Q: What does r²SCAN give for the (001) surface of BeS (P42/mnm) (ending in BeS over BeS)?
A: The surface formation energy is 0.65 J/m2.

Q: What does r2SCAN on a learned potential's paths give for barium vacancy hopping in monoclinic barium dititanate (C2/m) (ion charge: 2, path: the easiest)?
A: The migration barrier is 2.71 eV.

Q: What does r2SCAN+rVV10 give for the rocksalt barium telluride (100) surface (BaTe termination above BaTe)?
A: The Δz of surface Ba (positive away from the slab center) is -0.07 Å and the Δz of surface Te (positive away from the slab center) is 0.01 Å.

Q: What does r2SCAN+rVV10 give for the (010) surface of C10H18MnN2O8 (P21/c) (ending in 2 H (out of 3 H) over CH (out of CH2O), H, HN, CH, HO (out of CH2O), CO, H (out of 3 H) and CO2)?
A: The surface formation energy is 0.22 J/m2.

Q: What does HSE06 on a learned potential's paths give for copper vacancy hopping in orthorhombic CuDyBaTe₃ (Cmcm) (ion charge: 1, path: the easiest)?
A: The migration barrier is 1.40 eV.

Q: What does HSE06 give for the scheelite-type barium tungstate (101) surface (Ba termination above O, from the bulk band edges)?
A: The conduction band minimum below the vacuum level is 0.33 eV.

Task: estimate the DD-RSH-CAM result for an oxygen vacancy defect in monoclinic ordered Mg₀.₈Zn₀.₂O (C2/m) (site 4i at 0.4 0 0.1) (remark: further charges may be stable).
Answer: (1+/2+) charge transition level above the VBM 3.74 eV, (1+/2+) charge transition level below the CBM 3.56 eV, (0/1+) charge transition level above the VBM 4.40 eV and (0/1+) charge transition level below the CBM 2.90 eV

Q: What does r²SCAN give for the perovskite calcium metaplumbate (100) surface (2 O termination above CaO)?
A: The surface formation energy is 1.13 J/m2.

Task: estimate the r²SCAN result for the (100) surface of Rb2CrO4 (Pnma) (ending in Rb over O, from the bulk band edges).
Answer: IP 5.83 eV

Task: estimate the r²SCAN result for the alpha-Sn₂Pd (116) surface (Sn termination above 2 Sn).
Answer: vacuum work function 4.44 eV

Q: What does r2SCAN with HSE06 band edges give for a hydrogen interstitial defect in stannite copper zinc germanium sulfide (I-42m)?
A: The (1-/1+) charge transition level above the VBM is 1.08 eV and the (1-/1+) charge transition level below the CBM is 0.56 eV.

Q: What does r2SCAN with HSE06 band edges give for a strontium vacancy defect in NASICON-type SrZr₄P₆O₂₄ (remark: further charges may be stable)?
A: The (2-/1-) charge transition level above the VBM is 1.86 eV and the (2-/1-) charge transition level below the CBM is 4.55 eV.

Task: estimate the r²SCAN result for the antiperovskite manganese nickel nitride (111) surface (half a plane of N termination above Mn₃Ni).
Answer: Δz of surface N (positive away from the slab center) -0.12 Å

Task: estimate the PBE0 result for yttrium on the hafnium site complexed with tin on the hafnium site in monoclinic hafnia (P2₁/c).
Answer: pairing energy (energy cost of separating the pair) for (Sn_Hf-Y_Hf)⁰ formed from Sn_Hf⁰ + Y_Hf⁰ 0.24 eV, pairing energy (energy cost of separating the pair) for (Sn_Hf-Y_Hf)¹⁻ formed from Sn_Hf⁰ + Y_Hf¹⁻ 0.09 eV and pairing energy (energy cost of separating the pair) for (Sn_Hf-Y_Hf)³⁻ formed from Sn_Hf²⁻ + Y_Hf¹⁻ -0.36 eV

Task: estimate the r²SCAN result for the monoclinic ordered NiGe₀.₂₅Si₀.₇₅ (001) surface (Pm) (Ge termination above Ni).
Answer: vacuum work function 4.56 eV

Task: estimate the r²SCAN result for the cubic Laves phase Co₂Y (110) surface (half a plane of Co termination above YCo).
Answer: sphere-integrated magnetic moment of the topmost cobalt atoms 1.92 μ_B and sphere-integrated magnetic moment of the topmost yttrium atoms 0.23 μ_B

Task: estimate the HSE06 result for the orthorhombic CuYBaTe₃ (130) surface (Cmcm) (Cu termination above Ba, from the bulk band edges).
Answer: conduction band minimum below the vacuum level 3.15 eV

Task: estimate the r²SCAN result for the (100) surface of CaTaRh2 (P4/mmm) (ending in half a plane of Rh over CaTa).
Answer: mean of the two principal surface stresses (tension positive) 0.9 N/m

Q: What does r2SCAN+rVV10 with HSE06 band edges give for a bromine vacancy defect in monoclinic GaPoBr (P2₁/c)?
A: The ZPL energy for hole capture by the 0 charge state is 1.10 eV, the dFC (hole capture, initial charge state 0) is 0.68 eV, the mean phonon energy ħω for hole capture at q = 0 is 12 meV, the lower limit of the Huang-Rhys parameter for hole capture at q = 0 is 56.8 and the classical hole capture barrier (q = 0) is 0.06 eV.

Task: estimate the HSE06 result for erbium on the barium site in hexagonal BaGaBO₃F₂ (P6₃/m) (remark: 4f levels left out).
Answer: (1-/1+) charge transition level above the VBM 5.70 eV and (1-/1+) charge transition level below the CBM 1.51 eV

Task: estimate the r2SCAN with HSE06 band edges result for bismuth on the indium site in rhombohedral indium gallium zinc oxide (R3m) (in the growth that favours it most) (remark: further charges may be stable).
Answer: ΔEf(q = +2) with the Fermi energy at the VBM -2.39 eV, ΔEf(q = +1) with the Fermi energy at the VBM -0.97 eV and ΔEf(q = 0) with the Fermi energy at the VBM 0.66 eV

Task: estimate the r²SCAN result for a random solid solution of LaₓY₁₋ₓScO₃ (x = 0.375) (Pnma).
Answer: mixing energy 11.8 meV atom⁻¹, regular-solution coefficient of the mixing energy 0.252 eV per shared site, density 5.26 g/cm³ and unit-cell volume increase over the Vegard value 0.2 %

Q: What does HSE06 give for nickel on the tungsten site in rhombohedral tricalcium tungstate (R-3) (site 3a at 0 0 0)?
A: The (1-/1+) charge transition level above the VBM is 1.40 eV, the (1-/1+) charge transition level below the CBM is 3.48 eV, the (2-/1-) charge transition level above the VBM is 1.63 eV, the (2-/1-) charge transition level below the CBM is 3.24 eV, the (3-/2-) charge transition level above the VBM is 3.82 eV and the (3-/2-) charge transition level below the CBM is 1.05 eV.

Q: What does r²SCAN give for the (100) surface of SrHfGe2O7 (C2) (ending in GeO over O, from the bulk band edges)?
A: The IP is 8.08 eV.